Computed values

Calculations on the GaAs0.25Sb0.75/In0.125Al0.625Ga0.25Sb heterojunction grown on InAs(001) with HSE06 with spin–orbit coupling yield a CBO (second layer relative to the first layer) of 0.689 eV, a VBO (first layer relative to the second layer) of 0.150 eV, a theoretical band gap of the first layer of 0.377 eV and a theoretical band gap of the second layer of 1.216 eV.
With r2SCAN+rVV10, we obtain for trigonal SiO2(10-10) on TiAl(101) (remark: this method missed its lab check) a normal component of the film's electronic dielectric tensor of 2.43.
Calculations on C49-TiSi2(021)/Si(110):C_Si, interface site (areal density 1.19 × 10¹⁴ cm⁻²) with hybrid DFT (HSE06) (remark: the contact is strongly strained; an idealized interface; the same calculation in r2SCAN failed its lab check) yield a segregation energy from bulk Si of -0.94 eV, an interface segregation energy relative to bulk C49-TiSi2 of -1.77 eV and a transfer energy of the impurity from bulk Si to bulk C49-TiSi2 of 0.83 eV.
Calculations on Er on AlN(0001) with r2SCAN with HSE06 band edges (remark: this method failed its lab check; 4f levels left out) yield a ΦBn of 1.50 eV and a ΦBp of 4.11 eV.
With r2SCAN+rVV10 with HSE06 band edges, we obtain for Bi(0001) on La2SiO5(100) a ΦBn of 3.20 eV.
With r2SCAN+rVV10, we obtain for PrAlO3(10-11) on TaBO4(110) a work of separation per unit area of 1.71 J/m2, a shortest interatomic distance across the interface of 1.87 angstrom and a dipole potential step across the interface of -2.57 eV.
With r2SCAN+rVV10, we obtain for P21 HfZrO4(001) [ferroelectric hafnia (100)] on I4/mmm SrO2(001) a work of separation per unit area of 1.10 J/m2, a shortest interatomic distance across the interface of 2.41 angstrom and a dipole potential step across the interface of 1.36 eV.
Calculations on the TiW(110) [bcc (110)]/ZrSe3(001) interface with r2SCAN+rVV10 with HSE06 band edges (remark: this method failed a lab check: a barrier's change between two metals on one substrate) yield a ΦBn of 0.03 eV and a ΦBp of 0.91 eV.